First-principles data

compound; space group; system; method; max. long-lived d moment (PM state) [Bohr magnetons]; max. d-shell μ_inst [Bohr magnetons]
PdNi3GeSi3; Pm; neutral Pd vacancy, 32-atom cell; PBEsol+DMFT; 0.033; 0.983